DFT results

amorphous Al2O3 surface bearing 7.2 OH groups per nm², reaction O-H* + GeCl4 → O-GeCl3* + HCl, surface cell area 1.11 nm²; rev-vdW-DF2//r2SCAN+rVV10 (remark: r2SCAN+rVV10 missed its lab check on barriers; one patch of a glass that a learned potential made; the slab has a lower form); ΔE‡ relative to the separated reactants: -0.52 eV
the gas-phase reaction In(NEt2)3 → In(NHEt)(NEt2)2 + C2H4; PBE0-D3(BJ); imaginary frequency of the transition state (absolute value): 1207 cm^-1; C···H separation in the TS structure for the bond undergoing scission: 1.656 Å; N···C separation in the TS structure for the bond undergoing scission: 1.540 Å; N-H distance of the forming bond at the TS: 1.170 Å
BH2 adsorbed on the Mo(111) surface; rev-vdW-DF2; net Bader charge of the adsorbate: -0.78 e; work function shift on adsorption at 1 adsorbate per 1.2 nm²: 0.01 eV; highest-frequency harmonic mode of the adsorbate: 1928 cm^-1
β-Si3N4(0001) with 6.0 OH and 6.0 NH per nm², full inhibitor layer of butanal (bound by butanal + H* → C4H9O*), 1.50 nm² cell, 6.0 molecules per nm²; ωB97M-V//r2SCAN+rVV10 (remark: r2SCAN+rVV10 missed its lab check on layers' densities and losses; the slab has a lower form; this layer may not form); mean per-molecule reaction energy (ΔE): -0.81 eV; adsorption reaction energy of the weakest-bound molecule in the layer (negative = exothermic): -0.64 eV
gas-phase reaction Te(tBu)2 + H2O → Te(tBu)(OH) + isobutane; transition-state theory on CCSD(T)//PBE0-D3(BJ) (remark: not checked against measurements; the barrier from the reactants' complex may be much higher); lg(k′/s⁻¹) at 200 °C and 100 Pa coreactant partial pressure, pseudo-first-order: -24.1; lg(k′/s⁻¹) at 300 °C and 100 Pa coreactant partial pressure, pseudo-first-order: -19.4; lg(k′/s⁻¹) at 400 °C and 100 Pa coreactant partial pressure, pseudo-first-order: -16.1
gaseous Ga(OMe)2⁺, singlet, cation of: dimethoxogallium; ωB97X-D3(BJ); zero-point vibrational energy (ZPVE): 2.299 eV
Al(acac)I adsorbed on Al/Ir-terminated IrAl(110), acac: acetylacetonate; r2SCAN+rVV10//rev-vdW-DF2 (remark: the same calculation in rev-vdW-DF2 missed its lab check); formation energy E_f with respect to solid aluminum and gaseous CH4, H2O, HI and H2: 0.29 eV
V_O in a-In-Ga-Zn-O (In:Ga:Zn = 1:3:6), 154-atom model no. 7; DD-PBE0 + transition-state theory with r2SCAN prefactors (remark: a learned potential made the glass; not checked against measurements); defect diffusivity at 100 °C in charge state +2, as log10(D in cm²/s): -27.7; defect diffusivity at 200 °C in charge state +2, as log10(D in cm²/s): -22.4; defect diffusivity at 300 °C in charge state +2, as log10(D in cm²/s): -18.9; defect diffusivity at 400 °C in charge state +2, as log10(D in cm²/s): -16.4
interstitial Pb in a-SiCN:H with 39 at.% H, lowest-energy site per supercell, averaged over supercells; r2SCAN+rVV10 on r2SCAN geometries (remark: not checked against measurements; the glass is a bond-switching model); (+2/0) level relative to the valence band maximum: 0.96 eV
Rh (space group Fm-3m), interstitial Rh, in an open site, not as a dumbbell, lowest such form found; DFT (PBEsol) (remark: not checked against measurements); formation energy: 6.58 eV
otherwise H-saturated Si(001)(2×1) containing rebonded SB steps, reaction SiCl2(g) → SiCl2* (addition to dangling bonds; the Si atom bridges the two sites) at two neighbouring rebonded atoms at a step's foot (bare Si and bare Si), 4.73 nm² supercell; HSE06-D3(BJ)//r2SCAN+rVV10 (remark: not checked against measurements); energy change on going from the separated reactants to the product: -3.40 eV
CsCl-type AlRu, substitutional Nb on the Ru site; RPBE (remark: not checked against measurements); Ω_rel: 7.2 Å3; rate of change of formation energy with (001) in-plane biaxial tensile strain: -93 meV/%; dE_f/dε (uniaxial stress ∥ [100], tensile ε > 0): -32 meV/%
the gas-phase dissociative ionization e⁻ + ZnEtI → ZnEt⁺ + I + 2 e⁻; r2SCAN-D4//ωB97X-D3(BJ) (remark: not checked against measurements); reaction threshold energy from thermochemistry at 0 K: 10.50 eV
aqueous cleavage of the Sn-O bond of Sn(CH3)(OH)2-OSn(OH)2CH3 (a cluster model of a tin-oxo resist) by OH⁻, 3 additional explicit water molecules, 1 M etchant, hydrolysis; ωB97M-V/SMD//B3LYP-D4 (remark: this method missed its lab check; includes the metal's uptake of water; the metal may hold too few waters; forms with a further bridge, which can be much lower, were left out); reactant-complex free energy at 25 °C, referenced to the free reactants: -59.8 kJ mol⁻¹; relative Gibbs energy of the post-reaction complex (25 °C, separated reactants as zero): -33.1 kJ mol⁻¹
clean InP(110) surface, reaction Mg(C5H5)2(g) → MgC5H5* + C5H5* (dissociative adsorption; MgC5H5 goes to the P atom and C5H5 to the In atom) at two bonded surface atoms (bare In and bare P), 1.47 nm² supercell; r2SCAN+rVV10 (remark: this method missed its lab check on barriers; a higher saddle may lie on the way; the saddle covers only part of the step; the saddle may be that of another motion); activation energy with respect to the adsorbed reactant: 0.95 eV; ΔE_TS with reactants at infinite separation as reference: -0.24 eV; reverse barrier (from the adsorbed state): 0.75 eV; effective energy barrier (largest climb from any state to any later state on the path): 0.95 eV
Au2Sr3 (space group #148), r2SCAN-optimized geometry; r2SCAN + Boltzmann transport with a constant mean free path (remark: this method missed its lab check; the mean Hall coefficient's sign depends on the scattering that is assumed; the bands' parts of the mean Hall coefficient nearly cancel, so unequal scattering could change even its sign); ordinary R_H (B ∥ a, B → 0, 295 K): 3.04 ×10⁻¹⁰ m³/C; low-field ordinary Hall coefficient R_H at 295 K for B ∥ c: 4.05 ×10⁻¹⁰ m³/C; orientation-averaged normal Hall coefficient at 295 K (low field, negative for n-type conduction): 3.38 ×10⁻¹⁰ m³/C
gaseous CoCl2(SMe2)⁺, quintet, cation of: dichloro(dimethyl sulfide)cobalt; ωB97M-V//ωB97X-D3(BJ) (remark: the triplet is spin-contaminated, so the true gap may differ much; a ground state's spin is unsure); triplet–quintet electronic energy gap, E(triplet) − E(quintet): 0.14 eV
cyclo[CH(SiI2)CHCHCHCH] adsorbed on Ni/Si-terminated NiSi(010) (axes b < a < c); rev-vdW-DF2 (remark: a bond is so stretched that an adsorbate may be little more than its pieces); shortest interfacial Si–Ni bond, adsorbate Si to surface Ni: 2.21 Å; shortest interfacial I–Ni bond, adsorbate I to surface Ni: 2.63 Å; shortest interfacial C–Si bond, adsorbate C to surface Si: 1.93 Å; shortest interfacial C–Ni bond, adsorbate C to surface Ni: 2.15 Å; d_I–Si of the adsorbed species: 2.49 Å; d_Si–C of the adsorbed species: 1.91 Å
C (space group Fd-3m), Zr on C's site, neutral; HSE06 hybrid DFT (remark: from a small supercell, whose images affect the defect strongly); radial distance R of the 3 nearest C atoms from Zr: 1.87 Å; k_stretch(Zr–C) for the 3 nearest C atoms: 36.5 eV/Å²; 4th shortest Zr–C interatomic distance: 2.11 Å; Zr–C stretching force constant for the 4th nearest C atom: 17.7 eV/Å²
an adlayer of atomic I on Si-terminated Mo5Si3(110), 1.01 nm² cell; optB88-vdW//rev-vdW-DF2 (remark: not checked against measurements); adlayer formation energy per adsorbate at 1.0/nm², with gas-phase I2 as the reference state: -1.98 eV; adlayer formation energy per adsorbate at 2.0/nm², with gas-phase I2 as the reference state: -1.96 eV; adlayer formation energy per adsorbate at 3.0/nm², with gas-phase I2 as the reference state: -1.93 eV; adlayer formation energy per adsorbate at 4.0/nm², with gas-phase I2 as the reference state: -1.76 eV; adlayer formation energy per adsorbate at 5.0/nm², with gas-phase I2 as the reference state: -1.66 eV; adlayer formation energy per adsorbate at 6.0/nm², with gas-phase I2 as the reference state: -1.59 eV
Ge–Ge bond oxidation in GeF3-GeH3 (a germanium cluster model) by H2O2 in aqueous solution, reactants plus 3 explicit H2O, etchant conc. 1 M, multistep oxidative route; ωB97M-V/C-PCM//B3LYP-D4 (remark: this method missed its lab check); relative Gibbs energy of the post-reaction complex (25 °C, separated reactants as zero): -373.8 kJ mol⁻¹
unsupported (001) nanosheet comprising 5 cationic layers of orthorhombic Pca21-ZrO2, c as the polar axis, unpassivated, surface polarity assigned as cleaved; r2SCAN+rVV10 (remark: not checked against measurements; the film left that phase as it relaxed, and what it became depends on the search); average net cation charge from Bader analysis in cation layer 1, counted from the face with positive bound charge: 2.60 e; average net cation charge from Bader analysis in cation layer 2, counted from the face with positive bound charge: 2.67 e; average net cation charge from Bader analysis in cation layer 3, counted from the face with positive bound charge: 2.67 e; average net cation charge from Bader analysis in cation layer 4, counted from the face with positive bound charge: 2.67 e; average net cation charge from Bader analysis in cation layer 5, counted from the face with positive bound charge: 2.57 e
elementary step Al(CH3)3* → Al(CH3)2* + CH3* over the Al/Ni termination of NiAl(110) after deposition of 12.8 Al atoms per nm², supercell area of 0.94 nm²; harmonic transition-state theory on r2SCAN+rVV10//rev-vdW-DF2 (remark: the same calculation in rev-vdW-DF2 missed its lab check on clean surfaces' barriers; an adsorbed state may be short-lived; the surface itself rearranges; no saddle, as the path falls straight to the products; may be too fast, as any rise to the separated fragments isn't counted; a reactant or product has no intact minimum); log10 k_b (s⁻¹ per site, unit coverages) at 300 °C: 11.0
clean Mo(110) surface versus an a-SiO2 surface with 4.1 OH groups per nm², initial uptake of MoO2Cl2 after the inhibitor butylphosphonic acid (100 Pa; a full layer wherever it stays), precursor partial pressure 10 Pa; transition-state theory on r2SCAN+rVV10 (no better than guessing on published processes) (remark: this method missed its lab check on sticking probabilities; first steps on ideal surfaces, not a film's selectivity; one patch of a glass that a learned potential made; the slab has a lower form; this approach missed its lab check on selectivity); log10 of the relative uptake rate on Mo(110) versus SiO2 at 250 °C: -23.0